First-principles data

- a-InGaZnO4:F_i, site occupied as fluoride at defect charge -1, F lying 1.88 Å from one Ga and 2.49 and 2.56 Å from two In cations, electron chemical potential at the CBM, ½F2 reference state: r2SCAN (remark: a learned potential made the glass; not checked against measurements; one site in one model) defect formation energy, q = -1 -2.89 eV
- CH2NC adsorbed on Rh(111): RPBE//rev-vdW-DF2 (remark: the same calculation in rev-vdW-DF2 missed its lab check) formation energy taking CH4(g), NH3(g) and H2(g) as reference states 3.64 eV
- CHNH on a C54 TiSi2(131) surface terminated by both Si and Ti atoms (indexed with a < b < c): rev-vdW-DF2 (remark: this method missed its lab check) formation energy taking CH4(g), NH3(g) and H2(g) as reference states 0.53 eV
- Ru(PhEt) adsorbed on Ru(10-15), PhEt: ethylbenzene: optB88-vdW//rev-vdW-DF2 (remark: the same calculation in rev-vdW-DF2 missed its lab check) formation energy with Ru(s), CH4(g) and H2(g) as reference states 5.05 eV
- MoF adsorbed on Mo/N-terminated β-Mo2N(001): r²SCAN+rVV10//rev-vdW-DF2 (remark: the same calculation in rev-vdW-DF2 missed its lab check) formation energy with Mo(s), HF(g) and H2(g) as reference states -0.13 eV
- oxygen interstitial (O_i) in a-In-Ga-Zn-O with In:Ga:Zn = 1:3:2, at a site where it rests at charge 0 as a peroxide ion, with O bonded to Ga at 1.87 Å, Zn at 2.13 Å, In at 2.46 Å, and O bonded to In at 2.18 Å, In at 2.26 Å, Fermi level at the conduction band minimum, against ½O2: DD-PBE0 (remark: a learned potential made the glass; not checked against measurements, and a related check on crystals missed; one site in one model) defect formation energy, q = 0 0.73 eV, defect formation energy, q = -2 -2.63 eV
- molecule of N2 occupying an interstice in an amorphous oxide of In and Zn in the atomic ratio 2:1, averaged over sites bordering voids, Fermi level at the bottom of the conduction band, N2 gas as reference: HSE06 (relaxed in HSE06) (remark: a learned potential made the glass; not checked against measurements; without dispersion) defect formation energy, q = 0 1.53 eV
- SiH3SiH2 adsorbed on Mo(110) precovered with 5.3 Br per nm², 1.12 nm² cell: RPBE//rev-vdW-DF2 (remark: the same calculation in rev-vdW-DF2 missed its lab check on clean surfaces; the layer rearranges into a higher form than its reference, and a lower one may exist; an adsorbed state may be short-lived) ΔE_form (ref. SiH4(g) and H2(g)) -0.71 eV, ΔE_ads relative to the clean surface (positive = weaker adsorption) 0.89 eV
- fluorine substituting for oxygen in amorphous indium gallium oxide with In:Ga = 1:1, E_F at CBM, vs. ½F2 and ½O2, original O-site coordination: 1 Ga (2.02 Å) + 3 In (2.09, 2.17, 2.33 Å): HSE06 (remark: a learned potential made the glass; not checked against measurements; one site in one model) defect formation energy, q = +1 -0.39 eV
- chlorine substituting for oxygen in amorphous gallium zinc oxide with Ga:Zn = 1:5, E_F at CBM, vs. ½Cl2 and ½O2, original O-site coordination: 1 Ga (1.82 Å) + 3 Zn (1.94, 2.07, 2.11 Å): HISS (remark: a learned potential made the glass; not checked against measurements; one site in one model) defect formation energy, q = +1 2.75 eV
- CN surface species on an WSi2(112) slab (tetragonal, Si-terminated): RPBE//rev-vdW-DF2 (remark: the same calculation in rev-vdW-DF2 missed its lab check) formation energy taking CH4(g), NH3(g) and H2(g) as reference states 2.48 eV
- cyclo[CCHCCHCH] adsorbed on N-terminated ε-TaN(10-11): optB88-vdW//rev-vdW-DF2 (remark: the same calculation in rev-vdW-DF2 missed its lab check) ΔE_form (ref. CH4(g) and H2(g)) 5.00 eV
- chlorine interstitial (Cl_i) in a-In-Ga-Zn-O with In:Ga:Zn = 2:1:1, site where it sits as a chloride ion in charge state -1, Cl bonded to two In atoms at 2.58 and 2.65 Å, E_F at the CBM, relative to ½Cl2: HSE06 (remark: a learned potential made the glass; not checked against measurements; one site in one model) defect formation energy, q = -1 -1.62 eV
- SiBrN(CH3)2 adsorbed on Si-terminated ZrSi2(021) (axes c < a < b): rev-vdW-DF2 (remark: this method missed its lab check) formation energy w.r.t. CH4(g), NH3(g), SiH4(g), HBr(g) and H2(g) -0.53 eV
- CHCH(O)CHC adsorbed on Ir(111): optB88-vdW//rev-vdW-DF2 (remark: the same calculation in rev-vdW-DF2 missed its lab check) formation energy taking CH4(g), H2O(g) and H2(g) as reference states 4.87 eV
- Ti(NH2)Br adsorbed on N/Ti-terminated TiN(100): r²SCAN+rVV10//rev-vdW-DF2 (remark: the same calculation in rev-vdW-DF2 missed its lab check) reaction energy to form it from solid titanium and gaseous HBr, NH3 and H2 -3.26 eV